Computed values

## Ni$_{12}$FeMn$_{3}$ (space group P4/mmm), +3% biaxial strain in the (001) plane
MEAM (force field) results
total energy per atom referenced to zero strain: 13.08 meV/atom
average of the two in-plane principal stresses (tension taken as positive): 5.946 GPa

## zinc metasilicate (ZnSiO$_{3}$) (space group Imm2), +2% biaxial strain in the (010) plane, other dimensions held
rigid-ion Morse (force field) results
total energy per atom referenced to zero strain: 10.46 meV/atom
average of the two in-plane principal stresses (tension taken as positive): 8.586 GPa